When Ni2 Pt5 Y2 Zn1 (P4/mbm) is calculated with r2SCAN meta-GGA, the DOS at the Fermi level is 0.56 per eV per atom.

When Pd12SnSb3 (P4/mmm) is calculated with r2SCAN meta-GGA, the DOS at the Fermi level is 0.64 per eV per atom.

We ran r2SCAN+rVV10 on Co1 Ni2 Se6 (C2/m) and found that its DOS at the Fermi level is 0.29 per eV per atom.

We ran r2SCAN meta-GGA on P1 Rh2 Sr3 (R$\bar{3}$c) and found that its DOS at the Fermi level is 0.50 per eV per atom.

We ran r2SCAN meta-GGA on Al1 Cu5 Ge1 (P4/mmm) and found that its DOS at the Fermi level is 0.30 per eV per atom.

We ran r2SCAN meta-GGA on Ga2 Ti4 Zr1 (Cmmm) and found that its DOS at the Fermi level is 0.64 per eV per atom.

When Ba2 Ca1 O6 Sb1 (R$\bar{3}$) is calculated with r2SCAN meta-GGA, the DOS at the Fermi level is 0.54 per eV per atom.

We ran r2SCAN meta-GGA on Au4 Mg1 Sc2 Sr1 (R$\bar{3}$m) and found that its DOS at the Fermi level is 0.60 per eV per atom.

When YTaFe (P4/nmm) is calculated with r2SCAN meta-GGA, the DOS at the Fermi level is 0.77 per eV per atom.

We ran r2SCAN meta-GGA on B1 Te1 Ti3 (P2$_{1}$/m) and found that its DOS at the Fermi level is 0.65 per eV per atom.

When Co5 V4 (I4/mmm) is calculated with r2SCAN meta-GGA, the DOS at the Fermi level is 0.74 per eV per atom.

We ran r2SCAN meta-GGA on Au6 Cu1 Zn1 (P4/mmm) and found that its DOS at the Fermi level is 0.29 per eV per atom.